CaIrRuSn2 [I-4m2]; HISS+SOC; calculated band gap 0.00 eV
Ac4Se3STe2 [Cm]; DFT (PBEsol); compression modulus 49 GPa
15R-zinc sulfide, -0.8% biaxial strain in the (0001) plane; AM05+U; energy relative to the unstrained structure 1.261 meV per atom; mean in-plane stress σ∥ (positive = tensile) -1.289 GPa
Cs2Li4AsSb [Pmm2]; PET-MAD-S 1.6 (machine-learned potential); atomic volume 29.6 Å³/atom